DFT results

At the mBJ level, calcite-type InBO3 shows a mean electron effective mass of 0.49 electron masses. At the DFT-PBEsol level, RbLiCdS2 (rubidium lithium cadmium sulfide) in C2/m shows a mean electron effective mass of 0.26 electron masses. At the HISS level, a 2D sheet of ZrS2 (zirconium sulfide) in R-3m (3 layers thick) shows a mean electron effective mass of 0.49 electron masses. According to DFT-PBEsol, PbGe4SeSTe3 in Cm (remark: doubtful) has a mean electron effective mass of 0.21 electron masses. At the mBJ level, ordered Bi3O4I0.5Cl0.5 in I4/mmm shows a mean electron effective mass of 0.35 electron masses. According to r²SCAN+D3(BJ), a 2D sheet of SnO2 (tin oxide) in P-3m1 (3 layers thick) has a mean electron effective mass of 0.29 electron masses. At the r²SCAN+D3(BJ) level, TeP2O6Cl2 in P-3 shows a mean electron effective mass of 3.03 electron masses. According to GFN1-xTB (tight binding), ordered Mo0.5W0.5SSe in P2/m (remark: doubtful) has a mean electron effective mass of 1.09 electron masses. According to rev-vdW-DF2, a sheet of MgSnSi2O6 in R3 (2 layers) has a mean electron effective mass of 1.05 electron masses. At the DFT-PBEsol level, ordered Sc0.5In0.5N in Pmc2_1 shows a mean electron effective mass of 0.35 electron masses. At the DFT-r2SCAN level, ordered Ba0.5Sr0.5HfO3 in Pm shows a mean electron effective mass of 0.55 electron masses. At the DFT-r2SCAN level, Ca4H3F5 in P-43m (remark: doubtful) shows a mean electron effective mass of 4.19 electron masses. At the r²SCAN+D3(BJ) level, a 2D sheet of Mg2SeI2 in R-3m (2 layers thick) shows a mean electron effective mass of 0.32 electron masses. According to DFT-PBEsol, ordered Cd0.2Zn0.8S0.4Se0.6 in Imm2 has a mean electron effective mass of 0.11 electron masses. According to DFT-r2SCAN, AgZnPS4 in I-4 (remark: doubtful) has a mean electron effective mass of 2.05 electron masses. According to DFT-PBEsol, IrAlF6 in R-3 has a mean electron effective mass of 3.23 electron masses. At the DFT (LDA) level, ordered MoS1.5Te0.5 in P2/m shows a mean electron effective mass of 0.63 electron masses. At the HLE17 level, K2MgSnTe4 (potassium magnesium tin telluride) in I-42m shows a mean electron effective mass of 0.50 electron masses. According to TASK, W3Se5S in Cm (remark: doubtful) has a mean electron effective mass of 0.75 electron masses. According to r²SCAN+D3(BJ), a sheet of KSnFI2 in P21/m (2 layers) (remark: doubtful) has a mean electron effective mass of 0.55 electron masses. According to HSE12s, Sr3In2As4 in C2/m has a mean electron effective mass of 0.33 electron masses. At the DFT (LDA) level, BeTl2GeTe4 in I-42m shows a mean electron effective mass of 0.51 electron masses. At the DFT-PBEsol level, Hf2N2Se in Immm (remark: doubtful) shows a mean electron effective mass of 0.40 electron masses. At the HISS level, ordered Cd0.6Zn0.4Se0.2Te0.8 in Imm2 shows a mean electron effective mass of 0.12 electron masses.